DFT results

At the r²SCAN+rVV10 level, monoclinic rubidium silver yttrium chloride (Rb₂AgYCl₆) (P2₁/c, No. 14) shows a band center ε_3p − E_VBM of occupied Cl states of -2.25 eV.
According to r²SCAN+rVV10, monoclinic cerium silver mercury chloride (CeAg₂HgCl₈) (P2/m, No. 10) has a band center ε_5d − E_VBM of occupied Hg states of -5.89 eV, a 3p-projected electron count per Cl site in the occupied bands of 5.4 and a band center ε_3p − E_VBM of occupied Cl states of -2.48 eV.
According to r2SCAN meta-GGA, rhombohedral magnesium indium titanium sulfide (Mg₂In₃TiS₈) (R3̄m, No. 166) has a band center ε_3p − E_VBM of occupied S states of -3.26 eV.
At the r²SCAN+rVV10 level, trigonal thallium mercury iridium chloride (TlHgIrCl₆) (P312, No. 149) shows a band center ε_5d − E_VBM of occupied Ir states of -2.37 eV, a 3p-projected electron count per Cl site in the occupied bands of 5.4 and a band center ε_3p − E_VBM of occupied Cl states of -3.18 eV.
At the r2SCAN meta-GGA level, rhombohedral LiNpSeS (R3m, No. 160) shows a band center ε_3p − E_VBM of occupied S states of -3.51 eV.
At the r2SCAN meta-GGA level, monoclinic CuAlTeSe (Cc, No. 9) shows a band center ε_5p − E_VBM of occupied Te states of -3.19 eV, a 4p-projected electron count per Se site in the occupied bands of 4.7 and a band center ε_4p − E_VBM of occupied Se states of -3.99 eV.
At the r²SCAN+rVV10 level, rhombohedral Cd₃In₂Se₃S₃ (R3, No. 146) shows a band center ε_4p − E_VBM of occupied Se states of -1.89 eV, a 3p-projected electron count per S site in the occupied bands of 4.8 and a band center ε_3p − E_VBM of occupied S states of -2.30 eV.
According to r²SCAN+U+rVV10, trigonal rubidium lead manganese chloride (RbPbMn₂Cl₈) (P3̄, No. 147) has a band center ε_3d − E_VBM of occupied Mn states of -2.70 eV, a 3p-projected electron count per Cl site in the occupied bands of 5.5 and a band center ε_3p − E_VBM of occupied Cl states of -2.07 eV.